According to PBE0-D3(BJ)//ωB97X-D3(BJ), the gas-phase ion-pair formation e⁻ + Y(MeCp) → Y⁺ + MeCp⁻ + e⁻ (remark: not checked against measurements; a ground state's spin is unsure) has a thermochemical threshold energy at 0 K of 8.59 eV.

According to harmonic transition-state theory on rev-vdW-DF2, the elementary step HCOOH* + * → HCO* + OH* on Ir(111) (remark: this method missed its lab check on barriers) has a log10 of the forward rate constant in s⁻¹ (200 °C) of 7.9, a log10 of the forward rate constant in s⁻¹ (300 °C) of 8.6, a log10 of the forward rate constant in s⁻¹ (400 °C) of 9.0, a log10 of the backward rate constant in s⁻¹ (300 °C, per site at unit coverages) of 10.0 and a log10 of the reaction probability per collision from the gas (300 °C) of -1.9.

At the DFT-r2SCAN level, a lanthanum-for-strontium substitution in tetragonal SrTiO₃ [I4/mcm, #140] (charge +1, atom: Sr with 12 O at 2.64 to 2.90 Å, 3.9 Å from the defect) shows a Bader charge of Sr (ground state) of 1.63 e and a change in the Bader charge of Sr (from the perfect crystal) of 0.00 e.

According to r2SCAN+rVV10, wurtzite Zn₀.₆₇Mg₀.₃₃O with yttrium substituted on 12.5% of cation sites and a compensating cation-vacancy concentration of 6.25% of cation sites (stress-free, one quasi-random Zn23Mg16Y6O48 cell, single domain) (remark: this method missed its lab check; uncertain, as one strain is very soft) has a piezoelectric constant d33 of 23.7 pm/V, a piezoelectric constant d31 of -11.2 pm/V and a piezoelectric constant d15 of -19.0 pm/V.

According to harmonic transition-state theory on r2SCAN+rVV10//rev-vdW-DF2, the reaction CH2C(C)CH2* → CH2CC* + CH2* on Al-terminated θ-CuAl2(001) (remark: the same calculation in rev-vdW-DF2 missed its lab check on barriers; the surface itself rearranges) has a log10 of the forward rate constant in s⁻¹ (200 °C) of -3.9, a log10 of the forward rate constant in s⁻¹ (300 °C) of -0.8, a log10 of the forward rate constant in s⁻¹ (400 °C) of 1.3 and a log10 of the backward rate constant in s⁻¹ (300 °C, per site at unit coverages) of -1.7.

At the r2SCAN on HSE06 geometries level, Cu on Hf's site in monoclinic HfO2 [P21/c] (charge -2, spin 1/2, about C1 symmetry, nucleus: O with 1 Cu at 1.96 Å and 3 Hf at 2.12 to 2.23 Å, 1.96 Å from the atom with the most spin) shows a quadrupole coupling eQVzz/h of ¹⁷O of -1.48 MHz and a net spin on the atom (in its Voronoi cell) of 0.056 electrons.

According to PBE0-D3(BJ)//ωB97X-D3(BJ), the gas-phase dissociative ionization e⁻ + SiPh(OMe) → Si(OMe)⁺ + Ph + 2 e⁻ (remark: not checked against measurements) has a thermochemical threshold energy at 0 K of 9.93 eV.

At the HSE06-D3(BJ)//r2SCAN+rVV10 with a ωB97M-V cluster correction level, the reaction Sb(CH3)3(g) → Sb(CH3)2* + CH3* (dissociative adsorption) at two bonded surface atoms (bare Si and bare Si) on hydrogen-passivated silicon (110) surface outside the reaction site (1.25 nm² cell) (remark: not checked against measurements) shows an adsorption energy before reaction (negative if bound) of -1.42 eV and a reaction energy (from the separated reactants to the product) of -2.75 eV.

At the harmonic transition-state theory on RPBE//rev-vdW-DF2 level, Al(C₂H₅)₃* + IrF₆* → Al(C₂H₅)₃F* + IrF₅* on IrAl(110) (Al/Ir termination) (remark: a bond is so stretched that an adsorbate may be little more than its pieces; the barrier may be far too high, as the path may not begin at the reactant's lowest pose; only an estimate, as no saddle converged) shows a log10 of the backward rate constant in s⁻¹ (300 °C, per site at unit coverages) of -13.7.

At the RPBE + harmonic transition-state theory on rescaled rev-vdW-DF2 geometries and vibrations level, inward hopping of N at the Rh (100) facet (1.7 N atoms/nm², from its most stable site on the surface to that up to 2.15 Å deep) shows a log10 of the rate constant in s⁻¹ (200 °C) of -4.3, a log10 of the rate constant in s⁻¹ (300 °C) of -1.4 and a log10 of the rate constant in s⁻¹ (400 °C) of 0.7.

At the optB88-vdW//r2SCAN+rVV10 level, 1-hexene adsorbed on methylated amorphous SiO2 (a model of SiOCH), with 2.8 Si-CH3 and 1.4 OH per nm² (1.45 nm² cell) (remark: not checked against measurements; one patch of a glass that a learned potential made; the slab may have a lower form) shows a molecular adsorption energy (negative if bound) of -0.86 eV.

At the DFT-HSE06 level, a carbon-for-nitrogen substitution in sinoite (Si₂N₂O) (charge 0, spin 1/2, about C1 symmetry, nucleus: N with 3 Si at 1.72 to 1.73 Å, 2.82 Å from the atom with the most spin) shows a principal ¹⁴N hyperfine value (smallest in size) of 5.52 MHz, a principal ¹⁴N hyperfine value (middle in size) of 5.57 MHz, a principal ¹⁴N hyperfine value (largest in size) of 10.4 MHz and a core-polarization part of the isotropic ¹⁴N hyperfine coupling of -1.38 MHz.